Calculated properties

| Crystal | Symmetry | System | Theory | Volume [Å³ per atom] |
|---|---|---|---|---|
| trigonal HfW₂CN₂ | P3m1, #156 | at 6 GPa | PBEsol | 10.4 |
| Ga3AlSb4 | Amm2 | at 1.5 GPa | PET-MAD-S 1.6+D3(BJ) (machine-learned potential) | 27.8 |